First-principles data

compound	space group	case	functional	result
SnN2	Pa-3, No. 205	-	PET-MAD-S 1.6 (machine-learned potential)	volume 10.9 A^3/atom
β-Cr2N	-	W(Cr), 1/18 substitution	r²SCAN	ΔE_sub 0.42 eV
MoNiAu2	P4mm	(110) surface, 7.8 Å film	HSE12	mean density of states in a window of roughly ±0.2 eV centred on EF 0.325 states/eV per atom
MoNbN2	P-31m, No. 162	-	v2-sregTM	mean density of states in a window of roughly ±0.4 eV centred on EF 0.435 states/eV per atom